Computed values

| compound | space group | system | functional | lowest optical phonon at the zone centre (negative if imaginary) [cm⁻¹] |
|---|---|---|---|---|
| SnCdSeTe | Pmn21 | lattice parameters set to SnGeSeTe values | LDA | 25.45 |